Compound & Symmetry & System & Method & Result \\
\hline
TaCu2Zn3 & P4/mmm & neutral Zn vacancy (14-fold site), 24-atom cell & LDA & density of states within about 0.4 eV of the Fermi level 0.391 states/eV per atom \\
AlHfInTi & P4mm, tetragonal & - & r2SCAN & density of states within about 0.4 eV of the Fermi level 0.696 states/eV per atom \\
Fe$_4$PdPt$_5$ & P4/mmm, tetragonal & - & PET-OMat-S (machine-learned potential) & shear modulus (Hill average) 77.18 GPa; Young's modulus (Hill average) 203.4 GPa; elastic constant C11 323.2 GPa; elastic constant C12 74.34 GPa; elastic constant C13 151.3 GPa; elastic constant C33 273.6 GPa \\
ClCuIO$_2$Sr$_2$ & I4mm, tetragonal & - & SevenNet-l3i5 (machine-learned potential) & formation energy -1.94 eV/atom \\